Calculated properties

alpha-LiAlO₂ / an optimally tuned hybrid (PBE-based) / excess of the minimum direct energy gap over Eg as predicted by the optimally tuned hybrid 0.10 eV / tuned SR EXX fraction 35.5 % / spread Ω of the Wannier function used in the optimal tuning 0.85 Å²
α-BaZn₂As₂ [Pnma] / an optimally tuned hybrid (PBE-based, with a spin-orbit correction) / excess of the minimum direct energy gap over Eg as predicted by the optimally tuned hybrid 0.00 eV
rhombohedral BaCaTe₂ [R-3m] / an optimally tuned hybrid (PBE-based, with a spin-orbit correction) / excess of the minimum direct energy gap over Eg as predicted by the optimally tuned hybrid 0.90 eV
ilmenite NaBiO₃ [R-3] / an optimally tuned hybrid (PBE-based, with a spin-orbit correction) / excess of the minimum direct energy gap over Eg as predicted by the optimally tuned hybrid 0.09 eV
hexagonal Al₄SeS₃ [P6₃/mmc] / an optimally tuned hybrid (PBE-based, with a spin-orbit correction) / excess of the minimum direct energy gap over Eg as predicted by the optimally tuned hybrid 0.00 eV
cubic In₃GaO₆ [Ia-3] / an optimally tuned hybrid (PBE-based, with a spin-orbit correction) / excess of the minimum direct energy gap over Eg as predicted by the optimally tuned hybrid 0.07 eV
orthorhombic BiGaSe₃ [Ama2] / an optimally tuned hybrid (PBE-based, with a spin-orbit correction) / excess of the minimum direct energy gap over Eg as predicted by the optimally tuned hybrid 0.02 eV
rhombohedral TlLaS₂ [R-3m] / an optimally tuned hybrid (PBE-based, with a spin-orbit correction) / excess of the minimum direct energy gap over Eg as predicted by the optimally tuned hybrid 0.45 eV